Calculated properties

When 180° domain wall on (010) in ferroelectric orthorhombic Pca2_1 HfO2 with Y substituted for Hf at the wall (with the tetragonal pattern reversed and the polar layers in register, which is locally Pbca, at -2% biaxial strain across the polar axis, charge -1, defect at (0, 0, 0) of the non-polar parent's cell, one defect per 52 Å² of wall, wall moving with oxygen crossing the cation plane) is calculated with r2SCAN+rVV10 (remark: not checked against measurements), the barrier for the same area of wall without the defect is 0.739 eV.

When W in place of Ti at the head-to-tail 90° domain wall on (101) in tetragonal PbTiO3 (charge +2, defect at (0.5, 0.5, 0.5) of the non-polar parent's cell, one defect per 89 Å² of wall) is calculated with r2SCAN+rVV10 (remark: not checked against measurements; a lower bound), the barrier for the same area of wall without the defect is 0.043 eV.

When 180° domain wall on (010) in ferroelectric orthorhombic Pca2_1 HfO2 with Al substituted for Hf at the wall (tetragonal pattern conserved, polar layers in registry, ε_biax = -2% perpendicular to the polar axis, q = -1, defect at (0, 0, 0) in fractional coordinates of the non-polar parent cell, 52 Å² of wall per defect, O remains in its cation tetrahedron during motion) is calculated with HSE06 on r2SCAN+rVV10 geometries (remark: not checked against measurements), the barrier for the same area of wall without the defect is 0.136 eV.